Calculated properties

At the optB88-vdW//rev-vdW-DF2 level, Ti(C2H5)F3* dissociation to Ti(C2H4)F3* + H* on the (110) face of the γ phase of TiAl, Al-terminated (remark: the same calculation in rev-vdW-DF2 missed its lab check; the barrier may be too low, as DFT didn't follow the whole path) shows an E_a from the adsorbed reactant of 0.74 eV. According to optB88-vdW//rev-vdW-DF2, MoO(NH2)(OH)* decomposition to MoO2(NH2)* + H* over Mo/N-terminated β-Mo2N(001) (remark: the same calculation in rev-vdW-DF2 missed its lab check) has an E_a from the adsorbed reactant of 0.96 eV. According to rev-vdW-DF2, the reaction CH3NH* → CH3* + NH* on Cu(111) (remark: this method missed its lab check) has an E_a from the adsorbed reactant of 1.66 eV. According to rev-vdW-DF2, the reaction CHCHO* → C2H2* + O* on Co(0001) (remark: this method missed its lab check) has an E_a from the adsorbed reactant of 0.69 eV. According to optB88-vdW//rev-vdW-DF2, the reaction Ti(CH3CH(CH3)O)3(NH)* → Ti(CH3CH(CH3)O)3N* + H* on N/Ti-terminated TiN(100) (remark: the same calculation in rev-vdW-DF2 missed its lab check) has an E_a from the adsorbed reactant of 1.55 eV. According to r2SCAN+rVV10//rev-vdW-DF2, CH3CH* → CH2CH* + H* on Ni/Si-terminated NiSi(111) (remark: the same calculation in rev-vdW-DF2 missed its lab check) has an E_a from the adsorbed reactant of 1.27 eV. According to RPBE//rev-vdW-DF2, the reaction Rh(CH2CHCHCH2)(Cp)* → Rh(cyclo[CCHCHCHCH])(CH2CHCHCH2)* + H* on Rh(111) has an E_a from the adsorbed reactant of 0.69 eV and a transition-state energy referenced to the vapor-phase reactant of 0.12 eV. According to rev-vdW-DF2, CH3CH2C* -> CH3CHC* + H* on δ-Ni2Si(100) with Ni termination, in the b < a < c setting (remark: this method missed its lab check) has an E_a from the adsorbed reactant of 0.38 eV. According to rev-vdW-DF2, the reaction cyclo[CH(SiI2)CHCHCHCH]* → cyclo[CH(SiI)CHCHCHCH]* + I* on Si-terminated MnP-type RhSi(011) (axes b < a < c) (remark: this method missed its lab check) has an E_a from the adsorbed reactant of 0.22 eV. According to RPBE//rev-vdW-DF2, C2H5(ads) → CH3CH(ads) + H(ads) on Si-terminated TaSi2(10-12) has an E_a from the adsorbed reactant of 0.81 eV. At the RPBE//rev-vdW-DF2 level, MoO2Br2(ads) → MoOBr2(ads) + O(ads) on Mo(110) at an O precoverage of 10.7 nm⁻² (1.12 nm² surface supercell) (remark: the layer rearranges into a higher form than its reference, and a lower one may exist; it may split as it lands; the layer has a lower arrangement that the search missed; the saddle has no imaginary mode on a rigid slab; an earlier saddle may be higher) shows an E_a from the adsorbed reactant of 0.93 eV. According to optB88-vdW//rev-vdW-DF2, HN(CH3)2* → N(CH3)2* + H* on Al/Ni-terminated NiAl(110) (remark: the same calculation in rev-vdW-DF2 missed its lab check) has an E_a from the adsorbed reactant of 1.06 eV and a transition-state energy referenced to the vapor-phase reactant of -0.10 eV. According to r2SCAN+rVV10//rev-vdW-DF2, the splitting of SiCl3OCH(CH3)2* into CH3CH(CH3)O* and SiCl3* on the C54-TiSi2(111) surface with silicon as the outermost layer (remark: the same calculation in rev-vdW-DF2 missed its lab check; only an estimate, as no saddle converged) has an E_a from the adsorbed reactant of 1.46 eV and a transition-state energy referenced to the vapor-phase reactant of 0.87 eV. At the RPBE//rev-vdW-DF2 level, the bond scission of adsorbed NH2NH that gives NHNH* and H* on iridium (211) shows an E_a from the adsorbed reactant of 0.70 eV. At the RPBE//rev-vdW-DF2 level, Ru(CO)2* dissociation to Ru(CO)* + CO* on CO-precovered Ru(0001) (7.9 CO nm⁻²) (1.02 nm² surface supercell) (remark: an adsorbed state may be short-lived; the barrier may be too high, as the path starts above the reactants' lowest state) shows an E_a from the adsorbed reactant of 1.34 eV and an E_a of the reverse step, with the products adsorbed apart as the reference of 0.42 eV. According to r2SCAN+rVV10//rev-vdW-DF2, the reaction HCO* → CH* + O* on Co/Si-terminated CoSi(100) precovered with 13.7 Si per nm² (1.17 nm² cell) (remark: the same calculation in rev-vdW-DF2 missed its lab check on clean surfaces' barriers; the surface itself rearranges; the barrier may be far too high, as the path may not begin at the reactant's lowest pose; the slab's lower magnetic state isn't used) has an E_a from the adsorbed reactant of 1.34 eV.